Simulation summary

- SrO-terminated tetragonal SrTiO3(001), hydroxylated and reconstructed, with bridging OH (two Sr each) and lattice OH, plus 6.6 adsorbed HF per nm², surface area of 1.21 nm² per cell: r2SCAN+rVV10 (remark: a rebuilt layer, which a real surface needn't reach) initial-state mean Bader charge of the surface strontium atoms that go on to bond 1 added F 1.63 e, Q_Bader (mean, after modification) of surface Sr bonded to 1 added F 1.67 e, average backbond length to O before the modification for surface Sr bound to 1 of the added F (intact backbonds only) 2.602 angstrom, mean d(Sr–O) of intact back bonds, post-modification, surface Sr with 1 added F 2.689 angstrom
- initially bare 4H-SiC(11-20), after adsorbing 14.9 F per nm², 1.07 nm² cell: r2SCAN+rVV10 (remark: a rebuilt layer, which a real surface needn't reach) average Bader charge before modification on lifted surface Si bonded to 3 added F 2.76 e, Bader charge after modification (mean), lifted surface Si bonded to 3 added F 3.28 e
- surface-hydroxylated bixbyite Y2O3(111) (3.1 × 10¹⁴ bridging OH/cm²) after HCl uptake of 2.1 × 10¹⁴ cm⁻², surface area of 1.94 nm² per cell: r2SCAN+rVV10 (remark: a rebuilt layer, which a real surface needn't reach) initial-state mean Bader charge of the surface yttrium atoms that go on to bond 1 added Cl 2.22 e, Q_Bader (mean, after modification) of surface Y bonded to 1 added Cl 2.23 e, average backbond length to O before the modification for surface Y bound to 1 of the added Cl (intact backbonds only) 2.329 angstrom, mean d(Y–O) of intact back bonds, post-modification, surface Y with 1 added Cl 2.329 angstrom
- initially pristine MgO (100), with 11.4 O per nm² replaced by S, surface area of 1.41 nm² per cell: r2SCAN+rVV10 (remark: a rebuilt layer, which a real surface needn't reach; the slab may be too thin) initial-state mean Bader charge of the surface magnesium atoms that go on to bond 1 added S 1.74 e, Q_Bader (mean, after modification) of surface Mg bonded to 1 added S 1.74 e, average backbond length to O before the modification for surface Mg bound to 1 of the added S (intact backbonds only) 2.102 angstrom, mean d(Mg–O) of intact back bonds, post-modification, surface Mg with 1 added S 2.108 angstrom
- initially bare cubic TaN(100), after adsorbing 7.8 O per nm², 0.77 nm² cell: r2SCAN+rVV10 (remark: a rebuilt layer, which a real surface needn't reach; r2SCAN+rVV10's magnetism here may be an artefact; the starting surface has a lower form) initial-state mean Bader charge of the surface tantalum atoms that go on to bond 1 added O 1.90 e, Q_Bader (mean, after modification) of surface Ta bonded to 1 added O 2.27 e, average backbond length to N before the modification for surface Ta bound to 1 of the added O (intact backbonds only) 2.189 angstrom, mean d(Ta–N) of intact back bonds, post-modification, surface Ta with 1 added O 2.198 angstrom
- monoclinic WO3 with 0.9 S-for-O substitutions per nm² on its originally clean (001) facet, surface area of 1.08 nm² per cell: r2SCAN+rVV10 initial-state mean Bader charge of the surface tungsten atoms that go on to bond 1 added S 3.12 e, Q_Bader (mean, after modification) of surface W bonded to 1 added S 2.79 e, average backbond length to O before the modification for surface W bound to 1 of the added S (intact backbonds only) 2.007 angstrom, mean d(W–O) of intact back bonds, post-modification, surface W with 1 added S 2.011 angstrom
- initially clean Nb(110) after adsorption of 1.1 Br atoms per nm², surface area of 0.92 nm² per cell: r2SCAN+rVV10 initial-state mean Bader charge of the surface niobium atoms that go on to bond 1 added Br -0.10 e, Q_Bader (mean, after modification) of surface Nb bonded to 1 added Br 0.08 e, mean d(Nb–Nb) of intact back bonds, pre-modification, surface Nb receiving 1 added Br 2.827 angstrom, dbb(Nb–Nb), mean over intact back bonds, after modification, surface Nb bonded to 1 added Br 2.853 angstrom
- ZrN(100) + 4.8 I/nm² (adsorbed on the bare surface), surface area of 0.84 nm² per cell: r2SCAN+rVV10 initial-state mean Bader charge of the surface zirconium atoms that go on to bond 1 added I 1.99 e, Q_Bader (mean, after modification) of surface Zr bonded to 1 added I 2.16 e, average backbond length to N before the modification for surface Zr bound to 1 of the added I (intact backbonds only) 2.268 angstrom, mean d(Zr–N) of intact back bonds, post-modification, surface Zr with 1 added I 2.303 angstrom
- diamond(100)-(2×1), with one H on each dimer atom, after replacing 15.8 H per nm² by F, 1.01 nm² cell: r2SCAN+rVV10 initial-state mean Bader charge of the surface carbon atoms that go on to bond 1 added F 0.01 e, Q_Bader (mean, after modification) of surface C bonded to 1 added F 0.65 e, mean d(C–C) of intact back bonds, pre-modification, surface C receiving 1 added F 1.566 angstrom, dbb(C–C), mean over intact back bonds, after modification, surface C bonded to 1 added F 1.566 angstrom
- initially bare TiN(100), after adsorbing 5.6 I per nm², 0.71 nm² cell: r2SCAN+rVV10 initial-state mean Bader charge of the surface titanium atoms that go on to bond 1 added I 1.84 e, Q_Bader (mean, after modification) of surface Ti bonded to 1 added I 1.92 e, average backbond length to N before the modification for surface Ti bound to 1 of the added I (intact backbonds only) 2.092 angstrom, mean d(Ti–N) of intact back bonds, post-modification, surface Ti with 1 added I 2.139 angstrom
- HCl/AlN(10-10) (9.7 molecules nm⁻² adsorbed on the clean surface), surface area of 0.93 nm² per cell: r2SCAN+rVV10 (remark: a rebuilt layer, which a real surface needn't reach) initial-state mean Bader charge of the surface aluminum atoms that go on to bond 1 added Cl 2.43 e, Q_Bader (mean, after modification) of surface Al bonded to 1 added Cl 2.50 e, average backbond length to N before the modification for surface Al bound to 1 of the added Cl (intact backbonds only) 1.810 angstrom, mean d(Al–N) of intact back bonds, post-modification, surface Al with 1 added Cl 1.884 angstrom
- Si(111) with a full top-site F termination (one F per top Si atom) after adsorbing 5.2 F per nm², surface area of 1.15 nm² per cell: r2SCAN+rVV10 (remark: a rebuilt layer, which a real surface needn't reach) initial-state mean Bader charge of the surface silicon atoms that go on to bond 1 added F 0.58 e, Q_Bader (mean, after modification) of surface Si bonded to 1 added F 1.34 e, mean d(Si–Si) of intact back bonds, pre-modification, surface Si receiving 1 added F 2.346 angstrom, dbb(Si–Si), mean over intact back bonds, after modification, surface Si bonded to 1 added F 2.365 angstrom
- 9.8 O atoms nm⁻² on initially bare Si0.5Ge0.5(100) with p(2×2) buckled dimers, surface area of 1.23 nm² per cell: r2SCAN+rVV10 (remark: a rebuilt layer, which a real surface needn't reach; one random arrangement of the alloy) initial-state mean Bader charge of the surface silicon atoms that go on to bond 1 added O 0.07 e, Q_Bader (mean, after modification) of surface Si bonded to 1 added O 0.99 e, average length of intact back bonds to Ge and Si before modification, for surface Si that bonds to 1 added O 2.404 angstrom, ⟨d⟩ after modification (intact back bonds to Ge and Si, surface Si with 1 added O) 2.408 angstrom
- initially bare Pd(111), after adsorbing 15.3 Br per nm², 0.79 nm² cell: r2SCAN+rVV10 (remark: a rebuilt layer, which a real surface needn't reach; its electronic state is in doubt; r2SCAN+rVV10's magnetism here may be an artefact) initial-state mean Bader charge of the surface palladium atoms that go on to bond 2 added Br -0.04 e, Q_Bader (mean, after modification) of surface Pd bonded to 2 added Br 0.15 e, mean d(Pd–Pd) of intact back bonds, pre-modification, surface Pd receiving 2 added Br 2.755 angstrom, dbb(Pd–Pd), mean over intact back bonds, after modification, surface Pd bonded to 2 added Br 2.770 angstrom
- initially bare Ag(111), after adsorbing 27.8 H per nm², 0.86 nm² cell: r2SCAN+rVV10 (remark: a rebuilt layer, which a real surface needn't reach) initial-state mean Bader charge of the surface silver atoms that go on to bond 3 added H 0.02 e, Q_Bader (mean, after modification) of surface Ag bonded to 3 added H 0.19 e, mean d(Ag–Ag) of intact back bonds, pre-modification, surface Ag receiving 3 added H 2.880 angstrom, dbb(Ag–Ag), mean over intact back bonds, after modification, surface Ag bonded to 3 added H 2.896 angstrom
- α-quartz SiO2(10-10) with 7.6 vicinal silanols per nm², after replacing 7.6 OH per nm² by Cl, surface area of 1.31 nm² per cell: r2SCAN+rVV10 initial-state mean Bader charge of the surface silicon atoms that go on to bond 1 added Cl 3.36 e, Q_Bader (mean, after modification) of surface Si bonded to 1 added Cl 3.29 e, average backbond length to O before the modification for surface Si bound to 1 of the added Cl (intact backbonds only) 1.616 angstrom, mean d(Si–O) of intact back bonds, post-modification, surface Si with 1 added Cl 1.615 angstrom
- initially bare rutile GeO2(110), after replacing 5.6 O per nm² by S, surface area of 1.07 nm² per cell: r2SCAN+rVV10 (remark: a rebuilt layer, which a real surface needn't reach; sensitive to the slab's thickness) initial-state mean Bader charge of the surface germanium atoms that go on to bond 1 added S 2.54 e, Q_Bader (mean, after modification) of surface Ge bonded to 1 added S 2.32 e, average backbond length to O before the modification for surface Ge bound to 1 of the added S (intact backbonds only) 1.893 angstrom, mean d(Ge–O) of intact back bonds, post-modification, surface Ge with 1 added S 1.889 angstrom
- initially clean Rh(111) after adsorption of 16.1 O atoms per nm², surface area of 0.75 nm² per cell: r2SCAN+rVV10 (remark: r2SCAN+rVV10's magnetism here may be an artefact) initial-state mean Bader charge of the surface rhodium atoms that go on to bond 3 added O -0.05 e, Q_Bader (mean, after modification) of surface Rh bonded to 3 added O 0.74 e, mean d(Rh–Rh) of intact back bonds, pre-modification, surface Rh receiving 3 added O 2.668 angstrom, dbb(Rh–Rh), mean over intact back bonds, after modification, surface Rh bonded to 3 added O 2.709 angstrom
- GaAs(110) + 11.8 H/nm² (adsorbed on the bare surface), surface area of 1.35 nm² per cell: r2SCAN+rVV10 (remark: a rebuilt layer, which a real surface needn't reach) initial-state mean Bader charge of the surface gallium atoms that go on to bond 1 added H 0.68 e, Q_Bader (mean, after modification) of surface Ga bonded to 1 added H 0.89 e, average backbond length to As before the modification for surface Ga bound to 1 of the added H (intact backbonds only) 2.416 angstrom, mean d(Ga–As) of intact back bonds, post-modification, surface Ga with 1 added H 2.461 angstrom
- hydroxylated monoclinic ZrO2 (001) surface with 7.5 bridging OH/nm², after uptake of 0.9 HF/nm², surface area of 1.07 nm² per cell: r2SCAN+rVV10 initial-state mean Bader charge of the surface zirconium atoms that go on to bond 1 added F 2.65 e, Q_Bader (mean, after modification) of surface Zr bonded to 1 added F 2.74 e, average backbond length to O before the modification for surface Zr bound to 1 of the added F (intact backbonds only) 2.110 angstrom, mean d(Zr–O) of intact back bonds, post-modification, surface Zr with 1 added F 2.174 angstrom
- HfN(100) + 14.7 F/nm² (adsorbed on the bare surface), surface area of 0.81 nm² per cell: r2SCAN+rVV10 (remark: a rebuilt layer, which a real surface needn't reach; r2SCAN+rVV10's magnetism here may be an artefact) initial-state mean Bader charge of the surface hafnium atoms that go on to bond 1 added F 2.04 e, Q_Bader (mean, after modification) of surface Hf bonded to 1 added F 2.47 e, average backbond length to N before the modification for surface Hf bound to 1 of the added F (intact backbonds only) 2.238 angstrom, mean d(Hf–N) of intact back bonds, post-modification, surface Hf with 1 added F 2.248 angstrom
- initially pristine NbN (100), with 10.3 N per nm² replaced by O, surface area of 0.78 nm² per cell: r2SCAN+rVV10 (remark: a rebuilt layer, which a real surface needn't reach) average Bader charge before modification on lifted surface Nb bonded to 4 added O 1.81 e, Bader charge after modification (mean), lifted surface Nb bonded to 4 added O 2.02 e
- hydroxylated α-Al2O3(1-102), with 4.1 terminal OH and 4.1 bridging OH per nm², after replacing 8.2 OH per nm² by F, surface area of 1.22 nm² per cell: r2SCAN+rVV10 (remark: a rebuilt layer, which a real surface needn't reach; the starting surface has a lower form) initial-state mean Bader charge of the surface aluminum atoms that go on to bond 1 added F 2.59 e, Q_Bader (mean, after modification) of surface Al bonded to 1 added F 2.60 e, average backbond length to O before the modification for surface Al bound to 1 of the added F (intact backbonds only) 1.917 angstrom, mean d(Al–O) of intact back bonds, post-modification, surface Al with 1 added F 1.907 angstrom
- H/β-Si3N4(0001) (reconstructed, no other adsorbates, H coverage 5.3 nm⁻²), surface area of 1.50 nm² per cell: r2SCAN+rVV10 (remark: a rebuilt layer, which a real surface needn't reach) initial-state mean Bader charge of the surface silicon atoms that go on to bond 1 added H 3.06 e, Q_Bader (mean, after modification) of surface Si bonded to 1 added H 3.10 e, average backbond length to N before the modification for surface Si bound to 1 of the added H (intact backbonds only) 1.725 angstrom, mean d(Si–N) of intact back bonds, post-modification, surface Si with 1 added H 1.758 angstrom